HfO2:Y,Nb (6.25 and 6.25 cat%, respectively) in the monoclinic P21/c phase (fully relaxed, single Hf28Y2Nb2O64 SQS) was studied in r2SCAN meta-GGA (remark: not checked against measurements), where its minimum pseudocubic lattice parameter equals 5.124 Å, its intermediate pseudocubic lattice constant equals 5.192 Å and its longest edge of the pseudocubic cell equals 5.304 Å. Within r2SCAN+rVV10, tetragonal (P42/nmc) Hf0.5Zr0.5O2 with Sc on 6.25% of the cation sites and compensating vacancies on 1.56% of the O sites (clamped to the polar phase's (111) plane at +2% biaxial strain, in its own lowest orientation, one quasi-random Hf15Zr15Sc2O63 cell) (remark: not checked against measurements; the tetragonal cell is distorted, and is tetragonal only on average) is found to have a minimum pseudocubic lattice parameter of 5.087 Å, an intermediate pseudocubic lattice constant of 5.104 Å and a longest edge of the pseudocubic cell of 5.205 Å. t-phase ZrO2 (P42/nmc) with 9.38% Mg (cation-site basis) and 4.69% compensating O vacancies (O-site basis) (fully relaxed, single Zr29Mg3O61 SQS) was studied in DFT (PBEsol) (remark: not checked against measurements), where its minimum pseudocubic lattice parameter equals 5.060 Å, its intermediate pseudocubic lattice constant equals 5.063 Å and its longest edge of the pseudocubic cell equals 5.115 Å. Within DFT (PBEsol), t-phase ZrO2 (P42/nmc) with 3.12% Mg (cation-site basis) and 1.56% compensating O vacancies (O-site basis) (epitaxially strained to the (111) plane of the polar phase at +3% biaxial strain, in its own lowest-energy orientation, single Zr31MgO63 SQS) (remark: not checked against measurements; the tetragonal cell is distorted, and is tetragonal only on average) is found to have a minimum pseudocubic lattice parameter of 5.110 Å, an intermediate pseudocubic lattice constant of 5.132 Å and a longest edge of the pseudocubic cell of 5.234 Å. Within DFT-LDA, ZrO2:Y,Nb (3.12 and 3.12 cat%, respectively) in the monoclinic P21/c phase (fully relaxed, single Zr30YNbO64 SQS) (remark: not checked against measurements) is found to have a minimum pseudocubic lattice parameter of 5.088 Å, an intermediate pseudocubic lattice constant of 5.185 Å and a longest edge of the pseudocubic cell of 5.238 Å. monoclinic (P21/c) Hf0.5Zr0.5O2 with La on 6.25% and Ce on 3.12% of cation sites and compensating vacancies on 1.56% of O sites (fully relaxed, single Zr15Hf14La2CeO63 SQS) was studied in DFT-LDA (remark: not checked against measurements), where its minimum pseudocubic lattice parameter equals 5.102 Å, its intermediate pseudocubic lattice constant equals 5.206 Å and its longest edge of the pseudocubic cell equals 5.233 Å. t-phase (P42/nmc) ZrO2 with an uncompensated O-vacancy concentration of 3.12% of O sites (in-plane lattice fixed to that of the (111)-oriented polar phase under -2% biaxial strain, own lowest-energy orientation, Zr32O62 supercell) was studied in DFT-LDA (remark: not checked against measurements), where its minimum pseudocubic lattice parameter equals 5.015 Å, its intermediate pseudocubic lattice constant equals 5.036 Å and its longest edge of the pseudocubic cell equals 5.073 Å. Within DFT (PBEsol), t-phase ZrO2 (P42/nmc) with 9.38% Pb (cation-site basis) and 4.69% compensating O vacancies (O-site basis) (fully relaxed, single Zr29Pb3O61 SQS) (remark: not checked against measurements; the tetragonal cell is distorted, and is tetragonal only on average) is found to have a minimum pseudocubic lattice parameter of 5.123 Å, an intermediate pseudocubic lattice constant of 5.123 Å and a longest edge of the pseudocubic cell of 5.181 Å. antipolar orthorhombic (Pbca) HfO2 with Ce on 6.25% of the cation sites (clamped to the polar phase's (111) plane at -1% biaxial strain, in its own lowest orientation, one quasi-random Hf30Ce2O64 cell) was studied in r2SCAN+rVV10 (remark: not checked against measurements), where its minimum pseudocubic lattice parameter equals 5.013 Å, its intermediate pseudocubic lattice constant equals 5.054 Å and its longest edge of the pseudocubic cell equals 5.220 Å. Hf0.5Zr0.5O2:Sc,Ta (6.25 and 6.25 cat%, respectively) in the monoclinic P21/c phase (fully relaxed, single Hf14Zr14Sc2Ta2O64 SQS) was studied in HSE06 hybrid DFT (remark: not checked against measurements), where its minimum pseudocubic lattice parameter equals 5.126 Å, its intermediate pseudocubic lattice constant equals 5.171 Å and its longest edge of the pseudocubic cell equals 5.301 Å. tetragonal (P42/nmc) Hf0.5Zr0.5O2 with Ce on 12.5% of the cation sites (clamped to the polar phase's (111) plane at +2% biaxial strain, in its own lowest orientation, one quasi-random Hf14Zr14Ce4O64 cell) was studied in r2SCAN+rVV10 (remark: not checked against measurements; the tetragonal cell is distorted, and is tetragonal only on average), where its minimum pseudocubic lattice parameter equals 5.139 Å, its intermediate pseudocubic lattice constant equals 5.157 Å and its longest edge of the pseudocubic cell equals 5.259 Å. Pb-doped monoclinic Hf0.5Zr0.5O2 (P21/c) with Pb on 6.25% of cation sites and charge-compensating vacancies on 3.12% of O sites (fully relaxed, single Hf15Zr15Pb2O62 SQS) was studied in HSE06 hybrid DFT (remark: not checked against measurements), where its minimum pseudocubic lattice parameter equals 5.124 Å, its intermediate pseudocubic lattice constant equals 5.226 Å and its longest edge of the pseudocubic cell equals 5.319 Å. Within r2SCAN meta-GGA, Ba-doped monoclinic Hf0.5Zr0.5O2 (P21/c) with Ba on 3.12% of cation sites and charge-compensating vacancies on 1.56% of O sites (epitaxially strained to the (111) plane of the polar phase at +2% biaxial strain, in its own lowest-energy orientation, single Zr16Hf15BaO63 SQS) (remark: not checked against measurements) is found to have a minimum pseudocubic lattice parameter of 4.981 Å, an intermediate pseudocubic lattice constant of 5.160 Å and a longest edge of the pseudocubic cell of 5.341 Å. monoclinic (P21/c) HfO2 with Se on 6.25% of the anion sites (supercell of Hf32O60Se4, σ_ij = 0 for all components) was studied in r2SCAN meta-GGA (remark: not checked against measurements), where its minimum pseudocubic lattice parameter equals 5.239 Å, its intermediate pseudocubic lattice constant equals 5.264 Å and its longest edge of the pseudocubic cell equals 5.325 Å. Within r2SCAN meta-GGA, non-polar orthorhombic (Pbcn) HfO2 with La on 6.25% of the cation sites and compensating vacancies on 1.56% of the O sites, with the dopants filling adjacent cation planes in turn, normal to the polar phase's c axis (supercell of Hf30La2O63, σ_ij = 0 for all components) (remark: not checked against measurements) is found to have a minimum pseudocubic lattice parameter of 4.957 Å, an intermediate pseudocubic lattice constant of 5.240 Å and a longest edge of the pseudocubic cell of 5.717 Å. Within r2SCAN meta-GGA, antipolar Pbca-HfO2 with 6.25% of the host cations replaced by silicon (epitaxially strained to the (111) plane of the polar phase at -3% biaxial strain, in its own lowest-energy orientation, single Hf30Si2O64 SQS) (remark: not checked against measurements) is found to have a minimum pseudocubic lattice parameter of 4.953 Å, an intermediate pseudocubic lattice constant of 5.008 Å and a longest edge of the pseudocubic cell of 5.168 Å.